First-principles data

orthorhombic KCNS(010) surface, t_film = 16.4 Å by PBEsol -> electron affinity 1.9 eV
LuPtAl in Pnma by r2SCAN+SOC -> DOS within ~0.4 eV of EF 0.423 states/eV per atom
Ni3Sn-type Ti3In, Zr_Ti center, 1-in-18 replacement by HSE06 -> DOS within ~0.4 eV of EF 0.672 states/eV per atom
BaAgBi in P63/mmc, (11-20) surface, 4.9 Å film by HSEsol -> calculated smallest valence-to-conduction band gap at the same k-point 1.258 eV
tetragonal Mg4ScZn5(110) surface in P4/mmm, t_film = 9.2 Å by GAM -> DOS within ~0.2 eV of EF 0.486 states/eV per atom
monoclinic In2Sb2Se3Te3 in C2/m by rVV10 -> K0 36 GPa
Fe2CoPt3, (010) film, about 11 Å thick ({110} on the underlying tetragonal axes), with Ru for the outermost Fe by r2SCAN -> work function 5.0 eV
orthorhombic La3Al4 in Immm by r2SCAN -> density 4.414 g/cm^3, mean distance to the closest neighbouring atom 2.906 Å, lattice parameter a 4.393 Å, lattice constant b 4.573 Å, c 19.65 Å, average nearest-neighbor distance around Al (CN = 2) 2.603 Å
rhombohedral SrPdNiZn(11-20) surface in R3m, t_film = 8.5 Å by LDA -> DOS within ~0.2 eV of EF 0.467 states/eV per atom
Y3AsTe2 in P-3m1, Zr substituting for Y (next to 3 As and 3 Te), 1 in 12 by TM (remark: doubtful: it includes the strain energy of another functional's geometry) -> ΔE_sub 1.5 eV
beta-gallium monosulfide, Na_Ga center, 1-in-16 replacement by r2SCAN+D3(BJ) -> lattice parameter a 3.616 Å, c 15.30 Å, average distance from the dopant site to its 4 nearest neighbors 2.759 Å, relative change in volume per atom 0.716 %
tetragonal Fe2CoPd3(110) surface in P4/mmm, t_film = 7.5 Å by HSE06 (remark: doubtful: the cells may be in different spin or electronic states, so their differences needn't come from the stated change) -> net magnetic moment μ 1.7 Bohr magnetons per atom
monoclinic Pd8AuIn2(001) surface in C2/m, t_film = 12.1 Å by r2SCAN -> surface energy γ 1.5 J/m2
orthorhombic nickel(II) selenite in Pnma, neutral Vac_Se center, cell size N_atoms = 40 by PBEsol (remark: not the ground state; doubtful: the cell isn't fully relaxed) -> net spin magnetic moment per cell 16.11 μ_B, highest spin magnetic moment among all atomic sites 1.557 μ_B
Ba2Sc2Sb2P in I4/mmm, neutral Sc-on-Sb antisite, 35-atom cell by r2SCAN -> average outward displacement of the defect's nearest neighbors 0.327 Å, largest displacement magnitude among host-lattice atoms 0.353 Å
monoclinic Li3OsO4(010) surface in C2/m, t_film = 5.8 Å by PBEsol (remark: not the ground state; doubtful: the cell isn't fully relaxed) -> ionization energy 4.6 eV